At the strained cells' levels (r²SCAN, without spin-orbit coupling) level, rhombohedral As2 Mg3 Se4 Te2 in R-3m, no. 166 (temperature: 600, bands: hse06, carriers: electrons, doping: 19) shows a conduction-band deformation potential of 2.6 eV. According to strained cells' levels (r²SCAN, without spin-orbit coupling), orthorhombic B4 Mg1 in Pnma, no. 62 (temperature: 300, bands: hse06, carriers: electrons, doping: 19) has a conduction-band deformation potential of 1.9 eV. At the strained cells' levels (r²SCAN, without spin-orbit coupling) level, monoclinic Ga1 In1 Se2 Te3 in Cm, no. 8 (temperature: 300, bands: hse06, carriers: electrons, doping: 19) shows a conduction-band deformation potential of 2.4 eV. At the strained cells' levels (r²SCAN, without spin-orbit coupling) level, orthorhombic Al1 P3 Si1 in Pnma, no. 62 (temperature: 600, bands: hse06, carriers: electrons, doping: 19) shows a conduction-band deformation potential of 2.3 eV. According to strained cells' levels (r²SCAN, without spin-orbit coupling), scheelite-type PbMoO<sub>4</sub> (temperature: 900, bands: hse06, carriers: electrons, doping: 19) has a conduction-band deformation potential of 0.4 eV. At the strained cells' levels (r²SCAN, without spin-orbit coupling) level, monoclinic Nb1 Se3 Tl1 in P2<sub>1</sub>/c, no. 14 (temperature: 600, bands: hse06, carriers: electrons, doping: 19) shows a conduction-band deformation potential of 1.6 eV. At the strained cells' levels (r²SCAN, without spin-orbit coupling) level, alpha-SnO (temperature: 900, bands: hse06, carriers: electrons, doping: 19) shows a conduction-band deformation potential of 3.7 eV. At the strained cells' levels (r²SCAN, without spin-orbit coupling) level, HgTe5 in P3221 (temperature: 300, bands: hse06, carriers: electrons, doping: 19) shows a conduction-band deformation potential of 1.1 eV. According to strained cells' levels (r²SCAN, without spin-orbit coupling), delafossite CuInO<sub>2</sub> has a conduction-band deformation potential of 6.2 eV. According to strained cells' levels (r²SCAN, without spin-orbit coupling), InSbSe in Pm has a conduction-band deformation potential of 2.8 eV. At the strained cells' levels (r²SCAN, without spin-orbit coupling) level, ZnSbAs in P41212 (temperature: 600, bands: hse06, carriers: electrons, doping: 19) shows a conduction-band deformation potential of 3.3 eV. According to strained cells' levels (r²SCAN, without spin-orbit coupling), CsKIn2Sb8 in Pmn21 has a conduction-band deformation potential of 3.6 eV. According to strained cells' levels (r²SCAN, without spin-orbit coupling), monoclinic Ge1 O4 Sn1 in P2/c, no. 13 (temperature: 300, bands: hse06, carriers: electrons, doping: 19) has a conduction-band deformation potential of 11.7 eV. At the strained cells' levels (r²SCAN, without spin-orbit coupling) level, rhombohedral Br1 Cl1 Na2 Rb2 Sb2 Sn2 in R3m, no. 160 (temperature: 600, bands: hse06, carriers: electrons, doping: 19) shows a conduction-band deformation potential of 3.5 eV. At the strained cells' levels (r²SCAN, without spin-orbit coupling) level, BaMg4SnBi2 in R-3m (temperature: 900, bands: hse06, carriers: electrons, doping: 19) shows a conduction-band deformation potential of 3.2 eV. At the strained cells' levels (r²SCAN, without spin-orbit coupling) level, tetragonal Cu2 O3 Pd2 in I4<sub>1</sub>/amd, no. 141 (temperature: 900, bands: hse06, carriers: electrons, doping: 19) shows a conduction-band deformation potential of 5.4 eV. At the strained cells' levels (r²SCAN, without spin-orbit coupling) level, orthorhombic Cu1 Hf1 S3 Tl1 in Pnma, no. 62 shows a conduction-band deformation potential of 1.6 eV. According to strained cells' levels (r²SCAN, without spin-orbit coupling), Ga2MoO6 in P42/mnm has a conduction-band deformation potential of 2.8 eV. At the strained cells' levels (r²SCAN, without spin-orbit coupling) level, tetragonal Au1 Be1 Cu1 Ge1 Te4 in I-4, no. 82 (temperature: 600, bands: hse06, carriers: electrons, doping: 19) shows a conduction-band deformation potential of 4.5 eV. According to strained cells' levels (r²SCAN, without spin-orbit coupling), monoclinic Bi3 La1 Te6 in C2/m, no. 12 (temperature: 900, bands: hse06, carriers: electrons, doping: 19) has a conduction-band deformation potential of 3.5 eV. According to strained cells' levels (r²SCAN, without spin-orbit coupling), tetragonal As1 Ga1 Se4 in I-4, no. 82 (temperature: 900, bands: hse06, carriers: electrons, doping: 19) has a conduction-band deformation potential of 1.3 eV. According to strained cells' levels (r²SCAN, without spin-orbit coupling), alpha-GeTe in R3m (temperature: 900, bands: hse06, carriers: electrons, doping: 19) has a conduction-band deformation potential of 2.7 eV. According to strained cells' levels (r²SCAN, without spin-orbit coupling), tetragonal Cd2 Ge1 P4 Sn1 in I-4, no. 82 has a conduction-band deformation potential of 6.8 eV. According to strained cells' levels (r²SCAN, without spin-orbit coupling), orthorhombic Ag1 Cu3 O2 in Ibam, no. 72 (temperature: 900, bands: hse06, carriers: electrons, doping: 19) has a conduction-band deformation potential of 5.5 eV. At the strained cells' levels (r²SCAN, without spin-orbit coupling) level, alpha-Al2O3 in R-3c (temperature: 300, bands: hse06, carriers: electrons, doping: 19) shows a conduction-band deformation potential of 11.5 eV. According to strained cells' levels (r²SCAN, without spin-orbit coupling), rhombohedral K1 Sb1 Sn1 in R-3m, no. 166 (temperature: 300, bands: hse06, carriers: electrons, doping: 19) has a conduction-band deformation potential of 2.4 eV. At the strained cells' levels (r²SCAN, without spin-orbit coupling) level, InSbSe3 in C2/m (temperature: 600, bands: hse06, carriers: electrons, doping: 19) shows a conduction-band deformation potential of 1.5 eV. According to strained cells' levels (r²SCAN, without spin-orbit coupling), tetragonal Cu2 Mg1 Si1 Te4 in I-42m, no. 121 (temperature: 600, bands: hse06, carriers: electrons, doping: 19) has a conduction-band deformation potential of 3.3 eV. According to strained cells' levels (r²SCAN, without spin-orbit coupling), trigonal Hg2 Mo1 S2 Se6 W3 in P-3m1, no. 164 (temperature: 600, bands: hse06, carriers: electrons, doping: 19) has a conduction-band deformation potential of 1.4 eV. According to strained cells' levels (r²SCAN, without spin-orbit coupling), 2H-WTe<sub>2</sub> (temperature: 900, bands: hse06, carriers: electrons, doping: 19) has a conduction-band deformation potential of 2.2 eV. At the strained cells' levels (r²SCAN, without spin-orbit coupling) level, monoclinic Cl4 Cu1 Li1 in P2<sub>1</sub>/c, no. 14 shows a conduction-band deformation potential of 0.4 eV. According to strained cells' levels (r²SCAN, without spin-orbit coupling), triclinic Os1 Te4 W2 in P-1, no. 2 (temperature: 600, bands: hse06, carriers: electrons, doping: 19) has a conduction-band deformation potential of 1.0 eV.